Computed values

rev-vdW-DF2 predicts that NH3* + Br* → NH2* + HBr* on the Si-terminated HfSi(210) surface (b < c < a) (remark: a lower path, on which other bonds change too, may exist) has a N-H distance in the transition state (breaking bond) of 2.16 Å, a H-Br distance in the transition state (forming bond) of 1.45 Å, a magnitude of the transition state's imaginary frequency (rigid slab) of 349 cm-1, a net Bader charge on the adsorbate in the transition state of -0.65 e and a zero-point correction to the forward barrier of -0.16 eV.
rev-vdW-DF2 gives the elementary step N2H4* → NH2NH* + H* on CO-covered Mo(110) with 7.1 preadsorbed CO per nm² (lateral cell area: 1.12 nm²) a N-H distance in the transition state (breaking bond) of 1.46 Å, a magnitude of the transition state's imaginary frequency (rigid slab) of 1319 cm-1, a net Bader charge on the adsorbate in the transition state of -0.22 e and a zero-point correction to the forward barrier of -0.24 eV.